First-principles data

| formula | symmetry | method | remark | formation energy [eV/atom] |
|---|---|---|---|---|
| PbSrNb₂O₆ | I4̄2m | MACE-MPA-0 (machine-learned potential) | - | -2.50 |
| Pb₃CGe₂ | P3m1 | DFT (LDA) | - | 0.84 |
| PbTi₂ZrO₆ | P4/mmm | DFT (PBEsol) | - | -2.42 |
| PtNi₃GeSi₃ | Pm | DFT (PBEsol) | - | -0.56 |
| Mg₃ZnS₄ | P3m1 | MACE-MPA-0 (machine-learned potential) | - | -1.26 |
| ZrGeO₄ | Cmmm | DFT (LDA) | doubtful: it includes the strain energy of another functional's geometry | -2.93 |
| Na₂Mg₅Sn₃ | I4/mmm | DFT (PBEsol) | - | -0.20 |
| D022 HfAl₃ | I4/mmm | DFT (PBE) | - | -0.39 |
| In₃PAsN | Pm | MACE-MPA-0 (machine-learned potential) | - | -0.03 |
| Ga₂NP | P3m1 | DFT (r2SCAN) | doubtful: it includes the strain energy of another functional's geometry | -0.34 |
| Si₅Ge₂Sn₃ | R3m | DFT (PBE) | doubtful: it includes the strain energy of another functional's geometry | 0.16 |
| AuGaS₂ | P6̄m2 | DFT (LDA) | - | -0.17 |
| SrPbHf₂O₆ | P4/mmm | DFT (PBE) | - | -2.97 |
| LaYAl₂O₆ | Imm2 | DFT (PBEsol) | - | -3.37 |
| Ru₂Ni | P6₃/mmc | SevenNet-l3i5 (machine-learned potential) | - | 0.15 |
| Ga₄AlN₅ | I4̄ | DFT (PBEsol) | - | -0.80 |
| Ti₂GaAl | Cmmm | DFT (PBE) | - | -0.43 |
| LiBiHf2O6 | R3 | DFT (PBEsol) | - | -2.73 |
| BaSrSn2Se6 | Imm2 | DFT (PBEsol) | - | -0.92 |
| Y₂ScInN₄ | R3̄m | vdW-DF-cx | doubtful: it includes the strain energy of another functional's geometry | -1.46 |
| TiTaVSi₆ | P2 | PET-MAD-S 1.6 (machine-learned potential) | - | -0.48 |
| Ni₅Te₈ | P3̄m1 | PET-OMat-S (machine-learned potential) | - | -0.22 |
| Mo₂Ga₃ | P4/m | DFT (PBEsol) | - | -0.05 |
| MgSiN₂ | R3m | PBE+D3(BJ) | doubtful: it includes the strain energy of another functional's geometry | -0.90 |
| Sb₂STe₂ | Cm | revTPSS | doubtful: it includes the strain energy of another functional's geometry | -0.13 |
| B₄NPAs₂ | R3m | DFT (r2SCAN) | doubtful: it includes the strain energy of another functional's geometry | -0.03 |
| MgLiP | Pnma | DFT (PBEsol) | doubtful: it includes the strain energy of another functional's geometry | -0.71 |
| Ag₉In₂Sb | P2/m | DFT (PBEsol) | - | -0.03 |
| Nb2VRe3Ge3 | Ima2 | DFT (PBE) | - | -0.15 |
| LiSrZrNbO₆ | F4̄3m | DFT (r2SCAN) | - | -3.15 |
| LiPd₂Sn | Fm3̄m | DFT (PBEsol) | - | -0.67 |
| Li2TaNbO6 | C2/c | MACE-MPA-0 (machine-learned potential) | - | -2.71 |